Compound, Space group, Case, Theory, Remark, Result
4H-SiC, -, "Be-for-Si substitution, 4H polytype, charge 0, spin 1, on the hexagonal site of Si, about Cs symmetry, nucleus: Si with 4 C at 1.87 to 1.90 Å, 1.87 Å from the atom with the most spin, mean of 2 alike, the higher in isotropic coupling's size of 2 such", DFT-HSE06, the isotropic part lacks core polarization, isotropic part of the ²⁹Si hyperfine tensor 13.0 MHz; axial component b of the ²⁹Si hyperfine tensor (A∥ = a + 2b) -1.03 MHz
"S-covered Nb(110) at a coverage of 1.1 S atoms/nm², starting from the clean surface", -, "reaction 1/2 S2(g) → S(surface), 0.92 nm² cell", RPBE//r²SCAN+rVV10, r2SCAN+rVV10 missed its lab check, average ΔE of reaction over the coverage range from zero to the present coverage -3.71 eV
ordered Hf0.5Zr0.5O2, Pc, "Al-for-Zr substitution, net spin 2 μB at charge +1 and 1 μB at charge 0", DFT-HSE06, the same atoms are lower as another defect; the host also self-traps holes; such energies were too low in their lab check, vertical hole photoionization energy of the defect in charge state +1 1.85 eV
Ge, Fd-3m, "ordered alloy with Zn on 1 of 16 Ge sites, neutral Ge15Zn cell of symmetry F-43m, in shear on (111) along [11-2], other stresses relaxed", DFT-r2SCAN, -, "bond distance r_Ge–Zn (bond with the largest elongation, shear strain 0%) 2.424 Å; bond distance r_Ge–Zn (bond with the largest elongation, shear strain 1.4%) 2.423 Å; bond distance r_Ge–Zn (bond with the largest elongation, shear strain 3.5%) 2.420 Å; bond distance r_Ge–Zn (bond with the largest elongation, shear strain 7%) 2.417 Å; bond distance r_Ge–Zn (bond with the largest elongation, shear strain 10.5%) 2.422 Å; bond distance r_Ge–Zn (bond with the largest elongation, shear strain 14%) 2.426 Å"
wurtzite AlN, P63mc, "complex of a Ti-for-Al substitution and a Si-for-Al substitution, charge 0, spin 1, about C1 symmetry, nucleus: Al with 4 N at 1.85 to 1.91 Å, 2.95 Å from the atom with the most spin", DD-PBE0 on HSE06 geometries, the isotropic part lacks core polarization, ²⁷Al isotropic hyperfine coupling constant 8.05 MHz; ²⁷Al anisotropic hyperfine constant b (A∥ = a + 2b) 0.40 MHz
clean (0001) facet of α-Al2O3, -, "reaction Al(OiPr)3* + 3 H* (on O) → Al vacancy holding 3 H + Al(OiPr)3(g) at a top Al atom (originally bonded to 3 O), 1.37 nm² cell", ωB97M-V//r²SCAN+rVV10, not checked against measurements, etch product desorption energy 7.69 eV
(101) surface of α-cristobalite SiO2 with a single-silanol density of 4.9 nm⁻², -, "surface O atom (bonded to Si, and to N of the adsorbate; 0.1 Å above the adsorbate-free surface's top heavy atom) beside reacted atomic N (turned into NH (with H from the slab, on O)), coverage 0.61 per nm²", r²SCAN on r²SCAN+rVV10 geometries, other products may be lower, "O Bader charge (ground state) -0.94 e; QTAIM charge of O in the presence of the core hole, including the hole's charge -0.54 e; site-resolved O spin moment in the electronic ground state 0.16 Bohr magnetons; spin moment on the oxygen atom in the core-hole final state 0.05 Bohr magnetons"
monoclinic ZrO2, P21/c, "Tc on Zr's site, charge 0, spin 3/2, about C1 symmetry, nucleus: Zr with 7 O at 2.05 to 2.26 Å, 3.19 Å from the atom with the most spin", DFT-HSE06, hardly checked against measurements for such a metal; the isotropic part lacks core polarization, ⁹¹Zr anisotropic hyperfine coupling constant b (A∥ = a + 2b) -0.60 MHz
Ge dangling bond (back-bonds to two Ge and one Si) near the interface of SiO2 on strain-relaxed Si0.25Ge0.75(001), -, "0.5 Å into the Si0.25Ge0.75 from interface 2, total charge 0, reaction: Ge-H + H2O → Ge-OH + H2", DFT-HSE06, one path at one site in one model; the products have a lower arrangement; not checked against measurements, final-state energy minus the summed energies of the separate neutral passivated site and gas-phase H2O molecule 1.00 eV
Al2O3 on GaAs(001) (As-term.), -, As atom (bonded to 1 Al at 2.33 Å and 2 Ga at 2.38 to 2.41 Å; 3.8 Å from the defect's centre; 1.1 Å into the GaAs from the interface) at an As dangling bond (backed by two Ga) (charge -1; 0.5 Å into the GaAs from the interface) in a stack, DFT-HSE06, one small model of the interface, IAO atomic charge of arsenic in the electronic ground state -0.34 e
paraguanajuatite (Bi2Se3), -, "Gd-for-Bi substitution, with the pure elements as reservoirs", r²SCAN+rVV10 with HSE06 band edges, the guest's 4f shell is frozen; not checked against measurements, midgap formation energy -4.15 eV; defect charge state q (E_F at midgap) 0.00 e
"Ru(0001), with a quarter layer of O in hcp hollows (2×2)", -, "F atom (bonded to C; one of 3 alike) of intact adsorbed CF3, coverage 0.99 per nm²", r²SCAN on r²SCAN+rVV10 geometries, -, "F Bader charge (ground state) -0.68 e; QTAIM charge of F in the presence of the core hole, including the hole's charge 0.03 e; Bader electrons gained by the adsorbate upon core-hole creation (overestimates the charge transfer) 0.41"